According to a mean-field microkinetic model on r2SCAN+rVV10//rev-vdW-DF2 (worse than guessing on published processes), thermal ALD of Mo on Mo(110) from MoH2(EtCp)2, then O2, then CH3OH (doses: 10 Pa for 2 s then 100 Pa for 10 s then 100 Pa for 10 s, with 5 s purges) (remark: this model missed its lab check; the precursor already loosens a ligand as it lands; the model has no sink for the precursor's carbon, so any that stays limits growth; saturation is unsure, as dense layers rebuild the surface) has a lowest temperature of the ALD window (scanned from 50 to 400 °C) of 225 °C.
At the level of a mean-field microkinetic model on rev-vdW-DF2 (worse than guessing on published processes), the Cu(P(CH$_{3}$)$_{3}$)Cp + O$_{2}$ thermal ALD process for Cu on Cu(111) (doses: 10 Pa for 2 s then 100 Pa for 10 s, with 5 s purges) (remark: this model missed its lab check; the growth of metal is probably false, as such processes give oxides; the precursor already loosens a ligand as it lands; the model has no sink for the precursor's carbon, so any that stays limits growth; saturation is unsure, as dense layers rebuild the surface; rests on which adsorbates are assumed to crowd each other; the precursor may go on decomposing, so the real window may end far lower; the film may be impure) shows a lowest temperature of the ALD window (scanned from 50 to 400 °C) of 200 °C.
According to a mean-field microkinetic model on optB88-vdW//rev-vdW-DF2 (worse than guessing on published processes), thermal atomic layer deposition of MoSi$_{2}$ from MoBr$_{4}$ followed by SiH$_{2}$I$_{2}$ on the Mo/Si-terminated (110) surface of tetragonal MoSi$_{2}$ (doses: 10 Pa for 2 s then 100 Pa for 10 s, with 5 s purges) (remark: this model missed its lab check; growth from the precursor alone may be false; some by-products' volatility is assumed; a dose's limit may be the assumed depth at some temperatures) has a lowest temperature of the ALD window (scanned from 50 to 400 °C) of 225 °C.
According to a mean-field microkinetic model on rev-vdW-DF2 (worse than guessing on published processes), thermal ALD of Ru on Ru(0001) from Ru(CH2CHCHCH2)(PhEt), then O2, then H2 (doses: 10 Pa for 2 s then 100 Pa for 10 s then 100 Pa for 10 s, with 5 s purges, PhEt: ethylbenzene) (remark: this model missed its lab check; the precursor already loosens a ligand as it lands; the model has no sink for the precursor's carbon, so any that stays limits growth; rests on which adsorbates are assumed to crowd each other; the precursor may go on decomposing, so the real window may end far lower; the film may be impure; near this end, the lack of growth may be false, as a ligand can't leave in the model) has a lowest temperature of the ALD window (scanned from 50 to 400 °C) of 175 °C.